Compound, Case, Method, Remark, Result
a-InGaZnO4 containing one V_O (cooling rate = 3 K/ps), model 7 (168 atoms/cell), HSE06 + transition-state theory with r2SCAN prefactors, a learned potential made the glass; not checked against measurements, "log10 D (cm²/s) at 100 °C, q = +2 -20.5; log10 D (cm²/s) at 200 °C, q = +2 -16.8; log10 D (cm²/s) at 300 °C, q = +2 -14.3; log10 D (cm²/s) at 400 °C, q = +2 -12.6"
O-site vacancy in 1:5 In:Ga amorphous oxide (cation atomic ratio), model 1 (180 atoms/cell), HSE06 + transition-state theory with r2SCAN prefactors, a learned potential made the glass; not checked against measurements, "log10 D (cm²/s) at 100 °C, q = +2 -23.1; log10 D (cm²/s) at 200 °C, q = +2 -18.6; log10 D (cm²/s) at 300 °C, q = +2 -15.7; log10 D (cm²/s) at 400 °C, q = +2 -13.6"
V_O in a-In-Ga-Zn-O (In:Ga:Zn = 3:2:1), model 4 (174 atoms/cell), DD-PBE0 + transition-state theory with r2SCAN prefactors, a learned potential made the glass; not checked against measurements; corrected for the glass's own relaxation; a lower path may be missing, "log10 D (cm²/s) at 100 °C, q = +2 -22.7; log10 D (cm²/s) at 200 °C, q = +2 -18.2; log10 D (cm²/s) at 300 °C, q = +2 -15.2; log10 D (cm²/s) at 400 °C, q = +2 -13.1"
O-site vacancy in 1:2 Ga:Zn amorphous oxide (cation atomic ratio), model 1 (156 atoms/cell), HISS + transition-state theory with r2SCAN prefactors, a learned potential made the glass; not checked against measurements, "log10 D (cm²/s) at 100 °C, q = +2 -23.1; log10 D (cm²/s) at 200 °C, q = +2 -18.3; log10 D (cm²/s) at 300 °C, q = +2 -15.2; log10 D (cm²/s) at 400 °C, q = +2 -13.1"
amorphous indium gallium zinc oxide (In:Ga:Zn = 2:3:1 in atomic ratio) with interstitial hydrogen, sample mean, r2SCAN + transition-state theory, "a learned potential made the glass; the activation energy is too high, to judge by measurements", "log10 D (cm²/s) at 100 °C, q = +1 -19.4; log10 D (cm²/s) at 200 °C, q = +1 -15.6; log10 D (cm²/s) at 300 °C, q = +1 -13.2; log10 D (cm²/s) at 400 °C, q = +1 -11.5"
"H_i defect in amorphous In-Ga oxide, cation ratio In:Ga = 1:2", model 3 (180 atoms/cell), HSE06 (relaxed in HSE06) + transition-state theory with r2SCAN prefactors, "a learned potential made the glass; the activation energy is too high, to judge by measurements", "log10 D (cm²/s) at 100 °C, q = +1 -16.8; log10 D (cm²/s) at 200 °C, q = +1 -13.5; log10 D (cm²/s) at 300 °C, q = +1 -11.3; log10 D (cm²/s) at 400 °C, q = +1 -9.8"
V_O in a-In-Ga-Zn-O (In:Ga:Zn = 1:2:1), model 3 (171 atoms/cell), r2SCAN + transition-state theory, a learned potential made the glass; not checked against measurements; corrected for the glass's own relaxation, "log₁₀(D / cm² s⁻¹) at 100 °C for EF = E_CBM, including trapping at q = 0 -21.9; log₁₀(D / cm² s⁻¹) at 200 °C for EF = E_CBM, including trapping at q = 0 -17.6; log₁₀(D / cm² s⁻¹) at 300 °C for EF = E_CBM, including trapping at q = 0 -14.7; log₁₀(D / cm² s⁻¹) at 400 °C for EF = E_CBM, including trapping at q = 0 -12.7"
O-site vacancy in 1:1 In:Ga amorphous oxide (cation atomic ratio), model 1 (180 atoms/cell), DD-PBE0 + transition-state theory with r2SCAN prefactors, a learned potential made the glass; not checked against measurements, "log₁₀(D / cm² s⁻¹) at 100 °C for EF = E_CBM, including trapping at q = 0 -23.1; log₁₀(D / cm² s⁻¹) at 200 °C for EF = E_CBM, including trapping at q = 0 -18.5; log₁₀(D / cm² s⁻¹) at 300 °C for EF = E_CBM, including trapping at q = 0 -15.5; log₁₀(D / cm² s⁻¹) at 400 °C for EF = E_CBM, including trapping at q = 0 -13.5"
oxygen vacancy (V_O) in a-Ga2O3, model 7 (180 atoms/cell), r2SCAN + transition-state theory, a learned potential made the glass; not checked against measurements; corrected for the glass's own relaxation, "log₁₀(D / cm² s⁻¹) at 100 °C for EF = E_CBM, including trapping at q = 0 -22.3; log₁₀(D / cm² s⁻¹) at 200 °C for EF = E_CBM, including trapping at q = 0 -17.8; log₁₀(D / cm² s⁻¹) at 300 °C for EF = E_CBM, including trapping at q = 0 -14.9; log₁₀(D / cm² s⁻¹) at 400 °C for EF = E_CBM, including trapping at q = 0 -12.9"
an O vacancy in amorphous In-Ga-Zn oxide (In:Ga:Zn = 1:3:6), mean over samples, HISS + transition-state theory with r2SCAN prefactors, a learned potential made the glass; not checked against measurements, "log10 D (cm²/s) at 100 °C, q = +2 -24.4; log10 D (cm²/s) at 200 °C, q = +2 -19.5; log10 D (cm²/s) at 300 °C, q = +2 -16.3; log10 D (cm²/s) at 400 °C, q = +2 -14.1"
amorphous indium gallium zinc oxide (In:Ga:Zn = 2:1:3 in atomic ratio) with interstitial hydrogen, model 7 (162 atoms/cell), HSE06 + transition-state theory with r2SCAN prefactors, "a learned potential made the glass; the activation energy is too high, to judge by measurements", "log10 D (cm²/s) at 100 °C, q = +1 -18.1; log10 D (cm²/s) at 200 °C, q = +1 -14.6; log10 D (cm²/s) at 300 °C, q = +1 -12.3; log10 D (cm²/s) at 400 °C, q = +1 -10.7"
V_O in a-In-Ga-Zn-O (In:Ga:Zn = 1:1:4), model 5 (156 atoms/cell), HSE06 (relaxed in HSE06) + transition-state theory with r2SCAN prefactors, a learned potential made the glass; not checked against measurements; corrected for the glass's own relaxation, "log10 D (cm²/s) at 100 °C, q = +2 -19.9; log10 D (cm²/s) at 200 °C, q = +2 -15.9; log10 D (cm²/s) at 300 °C, q = +2 -13.3; log10 D (cm²/s) at 400 °C, q = +2 -11.5"
O-site vacancy in 5:1 Ga:Zn amorphous oxide (cation atomic ratio), model 3 (174 atoms/cell), HSE06 (relaxed in HSE06) + transition-state theory with r2SCAN prefactors, a learned potential made the glass; not checked against measurements; corrected for the glass's own relaxation, "log₁₀(D / cm² s⁻¹) at 100 °C for EF = E_CBM, including trapping at q = 0 -29.5; log₁₀(D / cm² s⁻¹) at 200 °C for EF = E_CBM, including trapping at q = 0 -23.2; log₁₀(D / cm² s⁻¹) at 300 °C for EF = E_CBM, including trapping at q = 0 -19.1; log₁₀(D / cm² s⁻¹) at 400 °C for EF = E_CBM, including trapping at q = 0 -16.2"
an O vacancy in amorphous In-Ga-Zn oxide (In:Ga:Zn = 2:1:1), 171-atom sample no. 5, HISS + transition-state theory with r2SCAN prefactors, a learned potential made the glass; not checked against measurements, "log10 D (cm²/s) at 100 °C, q = +2 -23.7; log10 D (cm²/s) at 200 °C, q = +2 -18.9; log10 D (cm²/s) at 300 °C, q = +2 -15.9; log10 D (cm²/s) at 400 °C, q = +2 -13.7"
O-site vacancy in 2:1 Ga:Zn amorphous oxide (cation atomic ratio), model 2 (168 atoms/cell), HSE06 + transition-state theory with r2SCAN prefactors, a learned potential made the glass; not checked against measurements, "log10 D (cm²/s) at 100 °C, q = +2 -22.1; log10 D (cm²/s) at 200 °C, q = +2 -17.5; log10 D (cm²/s) at 300 °C, q = +2 -14.4; log10 D (cm²/s) at 400 °C, q = +2 -12.2"
O-site vacancy in 1:2 In:Zn amorphous oxide (cation atomic ratio), model 2 (156 atoms/cell), HSE06 (relaxed in HSE06) + transition-state theory with r2SCAN prefactors, a learned potential made the glass; not checked against measurements; corrected for the glass's own relaxation, "log10 D (cm²/s) at 100 °C, q = +2 -16.0; log10 D (cm²/s) at 200 °C, q = +2 -12.7; log10 D (cm²/s) at 300 °C, q = +2 -10.6; log10 D (cm²/s) at 400 °C, q = +2 -9.1"